First-principles data

r²SCAN+rVV10 predicts that rhombohedral NaCrSe₂ in R3̄m, no. 166 (face: (0 0 1), rich: Se) has a minimum surface energy among (001) terminations at the Se-rich end of the chemical potential range of 0.59 J/m^2 and a (001) work function (most stable termination, Se-rich limit) of 6.17 eV.